Simulation summary

At the r2SCAN+D3(BJ) level, fcc argon shows a volume of 37.1 Å^3/atom. At the rev-vdW-DF2 level, trigonal TaHfSe4 [No. 164] (+1% (0001) biaxial strain) shows a volume of 23.6 Å^3/atom.